fluorine-on-oxygen substitutional defect in InGaZnO4 (amorphous), where the host O had bonds of 1.82 Å to Ga, 2.01 Å to Zn and 2.11 Å to In | HSE06 hybrid DFT (remark: a learned potential made the glass; not checked against measurements; one site in one model; the ion has left its site, so it's more like an interstitial near a neutral vacancy) | transition level below conduction band (+1/-1) -0.34 eV